First-principles data

| Formula | Symmetry | Functional | Theoretical VBM–CBM gap [eV] |
|---|---|---|---|
| B2SeS2 | P21/m | r2SCAN+rVV10 | 1.77 |